DFT results

We ran DFT (r2SCAN) on Hf2ZrNi2AuZn3 (Amm2) and found that its E$_{form}$ is -0.46 eV/atom.